| formula | symmetry | system | functional | remark | result |
|---|---|---|---|---|---|
| monoclinic hafnium dioxide | - | interstitial Ag (Ag_i), net spin 0 μB at charge +1 and 1 μB at charge 0 | HSE06 | one charge is never the lowest (negative U) | ΔQ (+1/0) 2.68 amu^½ Å; max. atomic displacement, +1/0 0.15 Å |
| elemental silicon | - | interstitial H neighboring a Se substitutional (H_i–Se_Si), net spin 0 μB at charge +1 and 1 μB at charge 0 | HISS | depends on the cell's size | ΔQ (+1/0) 0.63 amu^½ Å; max. atomic displacement, +1/0 0.04 Å |
| indium gallium zinc oxide | P2/m, no. 10 | interstitial H neighboring a Zn vacancy (H_i–V_Zn), with its cations ordered, net spin 1 μB at charge 0 and 0 μB at charge -1 | DD-r2SCAN | one charge is never the lowest (negative U) | ΔQ (0/-1) 4.78 amu^½ Å; max. atomic displacement, 0/-1 0.38 Å |
| germanium | - | interstitial F neighboring a single vacancy (F_i–V_Ge), net spin 2 μB at charge -1 and 1 μB at charge -2 | DD-r2SCAN | the spin is unsure | ΔQ (-1/-2) 6.06 amu^½ Å; max. atomic displacement, -1/-2 0.79 Å |